Computed values

r²SCAN run on Rb4Sr8Bi4O19F [Fmmm] (remark: doubtful: the moment doesn't fit the electron count, so bands are partly filled on this k-mesh) finished: largest spin moment on one atom = 0.073 μB
LDA run on GaAl3As4 [P3m1], neutral Al-on-As antisite (site 4 of 4), 32-atom cell finished: largest spin moment on one atom = 0.000 μB
r²SCAN run on L12 CrPt3 [Pm-3m], Co substituting for Pt, 1 in 24 finished: largest spin moment on one atom = 3.209 μB
r2SCAN+D3(BJ)-ATM run on Ca2Ta2O7 [C2/m], Mo replacing Ta, 1 out of 6 (remark: doubtful: differences from other cells or methods may come from unequal k-meshes, smearings or other settings) finished: largest spin moment on one atom = 0.510 μB